Simulation summary

| crystal | space group | system | theory | remark | surface energy [J m⁻²] |
|---|---|---|---|---|---|
| In3Cd8MgAg4Se15I(11-2) slab | Pm | - | r2SCAN meta-GGA | - | 0.36 |
| Ag2Cu2Te3I2 | P-3m1 | (01-11) surface | r2SCAN+rVV10 | perhaps lowered by a distortion | 0.15 |
| Ga2Ta(101) slab | I4/mmm | - | r2SCAN meta-GGA | - | 0.77 |
| Co8Y3Ge(10-11) slab | P6_3/mmc | - | r2SCAN meta-GGA | - | 1.70 |